First-principles data

We ran PBEsol on hexagonal NbCrSi [P6̄2m] and found that its density of states within about 0.2 eV of the Fermi level is 0.531 states/eV per atom.
When 3R-MoSSe (-2% biaxial strain in the (0001) plane) is calculated with GFN1-xTB (tight binding) (remark: doubtful: it relaxed to a cell whose proportions differ from the given one's by over 8%), the volume is 18.2 Å³/atom.